Simulation summary

- InGaSb₂ (indium gallium antimonide) (P4/mmm), ε_[110] = +3%, uniaxial: LDA (remark: doubtful: the k-mesh, or the interpolation on it, may be too coarse) energy relative to the unstrained cell 7.420 meV/atom, uniaxial stress, positive in tension 2.872 GPa
- infinite-layer CuO₂Sr, (100) biaxial strain, ε∥ = -3.6%, ε⊥ = 0: MACE-MPA-0 (machine-learned potential) energy relative to the unstrained cell 30.37 meV/atom, mean in-plane stress, positive in tension -11.18 GPa
- tetragonal RhTi, +3% shear, axes [100] and [001]: MACE-MPA-0 (machine-learned potential) energy relative to the unstrained cell 2.013 meV/atom, shear stress 1.449 GPa
- LaAlTiO₅ (lanthanum aluminum titanium oxide) (C2/c), under biaxial strain of -1.5% in the (001) plane: PET-MAD-S 1.6 (machine-learned potential) energy relative to the unstrained cell 4.720 meV/atom, mean in-plane stress, positive in tension -4.100 GPa
- HfO2 (Pca21), -2.25% uniaxial strain along [001]: PBEsol energy relative to the unstrained cell 5.731 meV/atom, uniaxial stress, positive in tension -7.263 GPa, hole mass (harmonic mean over directions) 1.904 m_e
- niobium trisulphide-I, +4.5% shear, axes [100] and [010]: GFN1-xTB (tight binding) (remark: doubtful) energy relative to the unstrained cell 2.858 meV/atom, shear stress 1.246 GPa
- Hf₄Ru₃Co intermetallic (Pmmm), (001) biaxial strain, ε∥ = +1%, ε⊥ = 0: PET-OMat-S (machine-learned potential) energy relative to the unstrained cell 4.366 meV/atom, mean in-plane stress, positive in tension 4.080 GPa
- Co₅Ni intermetallic (Cmmm), ε_[100] = +0.8%, uniaxial: SevenNet-0 (machine-learned potential) energy relative to the unstrained cell 0.228 meV/atom, uniaxial stress, positive in tension 0.835 GPa